First-principles data

[DFT-HSE06] K₂NaZnF₆ (I4/m, No. 87) (remark: doubtful: the average over energy may be far from the value at the Fermi level itself, and can even change the other way): D(E) averaged from about 0.2 eV below to about 0.2 eV above E_F = 0.623 states/eV per atom
[rev-vdW-DF2] IrAg₂CuAl₄ (P3m1, No. 156), under uniaxial strain of +1.6% in the [112̄0] direction: D(E) averaged from about 0.2 eV below to about 0.2 eV above E_F = 0.237 states/eV per atom
[MS1] IrCuAl₂ (Fm3̄m, No. 225): D(E) averaged from about 0.2 eV below to about 0.2 eV above E_F = 0.352 states/eV per atom, average Fermi velocity = 8.336 10⁵ m/s
[DFT-r2SCAN] NbRh (P4/mmm, No. 123): D(E) averaged from about 0.2 eV below to about 0.2 eV above E_F = 0.783 states/eV per atom, average Fermi velocity = 6.374 10⁵ m/s
[DFT-r2SCAN] V2Co3Al (P4/mmm): D(E) averaged from about 0.2 eV below to about 0.2 eV above E_F = 0.477 states/eV per atom, spin polarization near the Fermi level = 86.55 %, maximum spin magnetic moment on a single atom = 1.535 μB
[DFT-r2SCAN] Ru₂W₃CN₄ (P3m1, No. 156), constrained to the Ti₂W₃CN₄ lattice: D(E) averaged from about 0.2 eV below to about 0.2 eV above E_F = 0.440 states/eV per atom
[DFT-HSE06] HfTiV4 (F-43m): D(E) averaged from about 0.2 eV below to about 0.2 eV above E_F = 1.892 states/eV per atom
[HSE03] FeCr₂S₄ (C2/m, No. 12): D(E) averaged from about 0.2 eV below to about 0.2 eV above E_F = 0.284 states/eV per atom